DFT results

[r2SCAN+rVV10] aminated m-HfO2(001) (3.8 μ-NH2 and 3.8 μ-OH per nm²), reaction O-H* + Ru(tmm)(CO)3 → O-Ru(CO)3(tmm·H)* (Ru(tmm)(CO)3 = tricarbonyl(trimethylenemethane)ruthenium), lateral cell area: 1.06 nm² (remark: this method missed its lab check on barriers; a lower path may exist; crowded by its periodic images; the slab has a lower form): transition-state energy (relative to the separated reactants) = 1.88 eV
[rev-vdW-DF2//r2SCAN+rVV10] methylated amorphous SiO2 (a model of SiOCH), with 2.8 Si-CH3 and 1.4 OH per nm², carrying the product of Mo(CO)6 → Mo(CO)5* + CO, H2 adsorbed, lateral cell area: 1.45 nm² (remark: not checked against measurements; one patch of a glass that a learned potential made; the slab may have a lower form): molecular adsorption energy (negative if bound) = -0.10 eV
[transition-state theory on r2SCAN+rVV10] pristine Cu(110), reaction Ru(EtCp)2 → C14H17Ru* + H* (by C-H scission; Ru(EtCp)2 = bis(ethylcyclopentadienyl)ruthenium), 1.08 nm² periodic slab, gas held at 10 Pa (remark: this method missed its lab check on sticking probabilities; crowded by its periodic images): Arrhenius activation energy of the reaction from the adsorbed state (250 °C) = 0.73 eV, log10 of the prefactor of the reaction from the adsorbed state in s⁻¹ (250 °C) = 12.5, log10 of the rate constant of the reaction from the adsorbed state in s⁻¹ (250 °C) = 5.4
[r2SCAN+rVV10] pristine W(110), MoO2Br2 adsorbed on a full inhibitor layer of (dimethylamino)trimethylsilane (bound by SiMe3(NMe2) → SiC5H14N* + ½ H2; 2.0 per nm²), less one molecule per cell,, lateral cell area: 1.48 nm² (remark: not checked against measurements): molecular adsorption energy (negative if bound) = -5.08 eV
[rev-vdW-DF2//r2SCAN+rVV10] bare TiN(100), Mo(CO)6 adsorbed on a full inhibitor layer of benzenethiol (bound by PhSH → C6H5S* + ½ H2; 2.8 per nm²), 1.78 nm² cell (remark: not checked against measurements; its electronic state is in doubt): molecular adsorption energy (negative if bound) = -0.42 eV
[transition-state theory on rev-vdW-DF2//r2SCAN+rVV10] Ru(0001), with a quarter layer of O in hcp hollows (2×2), reaction MoO2Cl2 → MoO2Cl* + Cl* at a full inhibitor layer of aniline (bound by aniline → C6H6N* + ½ H2; 4.0 per nm²), 1.76 nm² cell, gas at 10 Pa (remark: not checked against measurements; from a constrained structure, not a true saddle; the inhibitors move aside, over an unknown barrier; the top may be a constrained point on the way into the layer; with estimated vibrations): Arrhenius activation energy of the reaction from the adsorbed state (400 °C) = 1.39 eV, log10 of the rate constant of the reaction from the adsorbed state in s⁻¹ (400 °C) = 2.1, log10 of the reverse rate constant in s⁻¹ (400 °C) = 9.2, log10 of the forward rate per site in s⁻¹, ignoring the reverse reaction (400 °C) = -7.0